DFT results

At the DFT (r2SCAN) level, a (001)-oriented IrO47Zr24 surface (space group No. 1) shows a surface energy of 1.24 J/m².

At the DFT (r2SCAN) level, a (101)-oriented Co2LaO8PrSrTh surface (space group No. 99) shows a surface energy of 0.99 J/m².

According to DFT (r2SCAN), a (010)-oriented mullite-type Bi2Fe4O9 surface has a surface energy of 0.81 J/m².

According to DFT (r2SCAN), a (01-12)-oriented FeIr2Ni2 surface (space group No. 166) has a surface energy of 2.39 J/m².